Simulation summary

## NaCl-type MgO with 4 Be substituted for Mg per 16 formula units, single quasirandom P1 structure, (111) thin film at a biaxial misfit strain of -1%, pseudocubic lattice parameters a ≤ b ≤ c
LDA results
remark: the same calculation in r2SCAN+rVV10 missed its lab check; for one orientation of the dopants; r2SCAN+rVV10 missed a lab check of how strain shifts anatase's soft mode
soft-mode share of the ionic permittivity along b: 0.15